When a neutral missing sulfur atom (site 2 of 8) in HfS₈Sn₃ (#1) (24-atom cell) is calculated with PBE+D3(BJ), the mean outward shift of the defect site's first shell of neighbours is -0.075 Å and the largest shift of a host atom is 1.196 Å. We ran PBE on a neutral missing phosphorus atom in ordered InP₀.₅As₀.₅ (#115) (32-atom cell) and found that its mean outward shift of the defect site's first shell of neighbours is -0.208 Å and its largest shift of a host atom is 0.228 Å. When a neutral missing oxygen atom (site 3 of 6) in AlGaO₃ (#1) (30-atom cell) is calculated with PBE, the mean outward shift of the defect site's first shell of neighbours is -0.138 Å and the largest shift of a host atom is 0.267 Å. When a neutral phosphorus-on-arsenic antisite defect in AsBaPRh₂ (#107) (25-atom cell) is calculated with PBEsol, the mean outward shift of the defect site's first shell of neighbours is -0.028 Å and the largest shift of a host atom is 0.058 Å. When a neutral missing sodium atom in NaO₄Re (#15) (24-atom cell) is calculated with r²SCAN, the mean outward shift of the defect site's first shell of neighbours is 0.065 Å and the largest shift of a host atom is 0.117 Å. We ran PBE on a neutral N vacancy (site 8 of 8) in GeSi5N8 (Pm) (28-atom cell) and found that its mean outward shift of the defect site's first shell of neighbours is -0.036 Å and its largest shift of a host atom is 0.040 Å. We ran PBE on a neutral missing bismuth atom (4-fold site) in BaBiPd₂Sb (#25) (30-atom cell) and found that its mean outward shift of the defect site's first shell of neighbours is -0.032 Å and its largest shift of a host atom is 0.107 Å. When a neutral missing tungsten atom in NbSSe₃W (#156) (24-atom cell) is calculated with PBE+D3(BJ), the mean outward shift of the defect site's first shell of neighbours is 0.000 Å and the largest shift of a host atom is 0.067 Å. When a neutral Ge vacancy in Ge (R-3m) (under +1.6% of biaxial strain in the (111) plane, 32-atom cell) is calculated with PBE, the mean outward shift of the defect site's first shell of neighbours is -0.153 Å and the largest shift of a host atom is 0.249 Å. We ran PBE on a neutral missing scandium atom in ordered Sc₀.₅Al₀.₅N (#31) (32-atom cell) and found that its mean outward shift of the defect site's first shell of neighbours is 0.165 Å and its largest shift of a host atom is 0.266 Å. We ran PBE on a neutral palladium-on-iridium antisite defect in GeIrPd (#129) (24-atom cell) and found that its mean outward shift of the defect site's first shell of neighbours is -0.035 Å and its largest shift of a host atom is 0.260 Å. We ran PBEsol on a neutral missing phosphorus atom in AlGaNP (#160) (28-atom cell) and found that its mean outward shift of the defect site's first shell of neighbours is -0.206 Å and its largest shift of a host atom is 0.343 Å. We ran PBEsol on a neutral missing germanium atom (site 2 of 9) in ordered Sn₀.₂₅Ge₀.₇₅ (#156) (36-atom cell) and found that its mean outward shift of the defect site's first shell of neighbours is -0.391 Å and its largest shift of a host atom is 0.482 Å. We ran PBE on a neutral missing magnesium atom in CsCl-type MgRh (#221) (32-atom cell) and found that its mean outward shift of the defect site's first shell of neighbours is -0.114 Å and its largest shift of a host atom is 0.114 Å. When a neutral missing zirconium atom (site 1 of 2) in BiCo₄Sb₃Zr₄ (#215) (24-atom cell) is calculated with PBE, the mean outward shift of the defect site's first shell of neighbours is 0.013 Å and the largest shift of a host atom is 0.082 Å. We ran PBE+D3(BJ) on a neutral Se vacancy (site 1 of 3) in Mo2Se3Te (P3m1) (24-atom cell) and found that its mean outward shift of the defect site's first shell of neighbours is -0.038 Å and its largest shift of a host atom is 0.043 Å.